DFT results

* YPt6B2 (P6/mmm, #191): HSE06 density of states N(E) averaged over approximately EF ± 0.2 eV 0.226 states/eV per atom
* ordered Zr0.25Ti0.75Si (Cm, #8): r²SCAN+D3(BJ) density of states N(E) averaged over approximately EF ± 0.2 eV 0.353 states/eV per atom